r2SCAN predicts that VZr2Si2 (P4/mbm, no. 127) has a volume of 16.9 Å³/atom.
PBEsol gives CrB3 (R-3m, no. 166) (remark: doubtful: it includes the strain energy of another functional's geometry) an energy of formation of -0.28 eV/atom.
PBEsol gives ZnPd3O6 (Cmmm, no. 65) (-1% uniaxial strain along [010]) an onset of strong absorption (10 per μm) of 1.322 eV, a reflectance at 589 nm of 47.41 %, a refractive index at 589 nm of 3.762, an extinction coefficient at 589 nm of 2.437, a refractive index at 193 nm of 1.398 and an extinction coefficient at 193 nm of 1.635.
HSE06 gives ZrMnCuS4 (Imma, no. 74) a computed band gap of 0.00 eV.